r²SCAN predicts that CaTcO3 in Pnma has an electron density-of-states effective mass of 2.4 m₀, a NC (300 K) of 9.1e+19 per cm³, an energy of the next same-spin conduction band above the lowest conduction band of 0.00 eV, a hole effective mass of 3.8 m₀, an effective hole mass for density of states calculations of 12 m₀ and a valence band effective density of states Nv at 300 K of 1e+21 per cm³.
r²SCAN gives Cs2Na2CeO4 in C2/m an electron density-of-states effective mass of 21 m₀, a NC (300 K) of 2.3e+21 per cm³, a splitting between the lowest and second-lowest conduction bands of 0.05 eV, a hole effective mass of 8.3 m₀, an effective hole mass for density of states calculations of 14 m₀ and a valence band effective density of states Nv at 300 K of 1.3e+21 per cm³.